Q: What does r2SCAN give for Te on Si's site at the 30° Shockley partial in Si in Fd$\bar{3}$m (Burgers vector 1/6⟨112⟩, line along ⟨110⟩, glide plane (111), core structure: glide set, with its core atoms paired along the line, one defect per 15.4 Å of line)?
A: The distance between Te and its closest neighboring atom at the core, charge +1 is 2.65 Å, the net atomic charge of Te at the dislocation core from Löwdin population analysis, charge state +1 is 0.32 e, the Hirshfeld magnetic moment of Te at the dislocation core in charge state +1 is 0.09 μB, the distance r from the core center, most stable site, charge state +1 is 1.8 Å and the excess Voronoi volume of its most stable site in the clean dislocation core, for charge state +1 is 8.2 %.